Computed values

4H-SiC in P63mc, C–P defect pair (C_Si–P_Si), 4H polytype, charge 0, spin 1/2, on the quasi-cubic site of Si and the quasi-cubic site of Si, about C1 symmetry, nucleus: C with 1 P at 1.71 Å and 2 Si at 1.82 to 1.83 Å, 2.64 Å from the atom with the most spin by DD-PBE0 on HSE06 geometries (remark: this charge is never the stable one) => ¹³C Fermi contact term a 42.2 MHz, anisotropic ¹³C HFC A_aniso (A∥ = A_iso + 2A_aniso) 3.57 MHz, Voronoi spin population of the atom 0.041 electrons
C in Fd-3m, Al–vacancy pair (Al_C–V_C), charge 0, spin 1/2, about Cs symmetry, nucleus: C with 4 C at 1.54 to 1.56 Å, 2.46 Å from the atom with the most spin by DD-PBE0 on HSE06 geometries => ¹³C Fermi contact term a 11.9 MHz, anisotropic ¹³C HFC A_aniso (A∥ = A_iso + 2A_aniso) 2.81 MHz, Voronoi spin population of the atom 0.019 electrons